Crystal; Case; Method; Remark; Result
Si(111) with a full layer of F, one on each top Si atom; etch step (*Si)3Si• + HBr(g) → (*Si)3SiBr + H(g) (the dangling bond taking Br from HBr), 1.15 nm² surface cell; HSE06-D3(BJ)//r2SCAN+rVV10; not checked against measurements; "pre-reaction adsorption energy, negative for a bound state -0.33 eV; reaction energy ΔE = E(separated products) − E(separated reactants) 0.22 eV; reaction energy before product desorption, relative to the separated reactants 0.22 eV; product desorption energy 0.00 eV"
α-cristobalite SiO2(101) with 4.9 single silanols per nm²; reaction O-H* + SiHCl3 → O-SiCl3* + H2 (first ligand exchange), 1.63 nm² cell; RPBE//r2SCAN+rVV10; not checked against measurements; "adsorption energy prior to reaction (negative values indicate binding) 0.20 eV; reaction energy after byproduct desorption, relative to the separated reactants -0.69 eV; ΔE (separated reactants → adsorbed products, before desorption) -0.68 eV; desorption energy of the gas-phase product -0.01 eV"